Formula; Case; Functional; Remark; Result
formation of the ion–neutral complex PbH2⁺ from PbH3 by electron impact in the gas phase (other products: H + 2e⁻); -; B2GP-PLYP-D3(BJ)//ωB97X-D3(BJ); not checked against measurements; 0 K thermochemical limit for the reaction 7.79 eV
Pca2_1 ZrO2 (101) slab in vacuum (7 cation layers); polar axis c, bare; PBEsol on r2SCAN+rVV10 geometries; "not checked against measurements; includes the effect of the field from its faces' net charge; it may have no barrier to the lower form; only metastable"; "surface excess energy per unit area relative to the parent crystal, averaged over both sides 1.772 J/m²; energy with respect to the bulk monoclinic (P21/c) phase 638.1 meV per cation"
amorphous Al2O3 surface with an OH density of 7.2 nm⁻²; "W(CO)6 adsorbed on a full inhibitor layer of (dimethylamino)trimethylsilane (bound by SiMe3(NMe2) + H* → SiC3H9* + C2H7N; 2.7 per nm²), less one molecule per cell,, 1.11 nm² cell"; ωB97M-V//r2SCAN+rVV10; "not checked against measurements; one patch of a glass that a learned potential made; the slab has a lower form"; adsorption energy for molecular (undissociated) adsorption, negative if favourable -0.77 eV
GaSb (gallium antimonide); substitutional B impurity at the Ga site, neutral, 1e20 defects/cm³, 300 K, relaxation-time approximation; r2SCAN + T-matrix and Boltzmann transport; this method missed its lab check; "phonon frequency at 50% cumulative lattice thermal conductivity 1.1 THz; MFP at the 50% point of the phonon thermal conductivity accumulation function 580 nm"
fluorinated wurtzite ZnO(10-10), with 11.9 F per nm²; reaction Zn(NH2)* + F* → Zn vacancy + ZnF(NH2)(g) at a top Zn atom (originally bonded to 4 F and 1 O), 1.34 nm² cell; r2SCAN+rVV10; "not checked against measurements; the surface is metastable, as it has a lower form"; energy to desorb the etch product 3.22 eV
unsupported (011) nanosheet comprising 8 cationic layers of m-Hf0.5Zr0.5O2 (P21/c); Hf and Zr in alternate planes, in-plane lattice relaxed, with areas as cut, bare; one-shot HSE06 on r2SCAN+rVV10 orbitals and geometries; "not checked against measurements; the k-mesh can miss a band edge"; mean electron affinity χ of the two faces, referenced to the bulk conduction band minimum 1.71 eV
amorphous Si3N4 with 4.3 NH2 and 4.3 NH per nm²; reaction WCl5 → WCl5* (in which the surface's Si-N bond parts), 1.16 nm² cell, gas at 10 Pa; transition-state theory on optB88-vdW//r2SCAN+rVV10; "r2SCAN+rVV10 missed its lab check on sticking probabilities; includes a surface proton's move; its edge-sharing tetrahedra may be unusually reactive; one patch of a glass that a learned potential made; the product can fall back, so it assumes a further step that takes 1 s; the slab has a lower form; with estimated vibrations"; "common logarithm of the net per-site reaction rate in s⁻¹ at 150 °C, competition from other reactions ignored -6.2; common logarithm of the net per-site reaction rate in s⁻¹ at 250 °C, competition from other reactions ignored -5.1; common logarithm of the net per-site reaction rate in s⁻¹ at 350 °C, competition from other reactions ignored -4.3; common logarithm of the net per-site reaction rate in s⁻¹ at 450 °C, competition from other reactions ignored -3.9"
gas-phase dissociative ionization e⁻ + In(iPr)2 → In(iPr)⁺ + iPr + 2 e⁻; -; PBE0-D3(BJ)//ωB97X-D3(BJ); not checked against measurements; 0 K thermochemical limit for the reaction 7.24 eV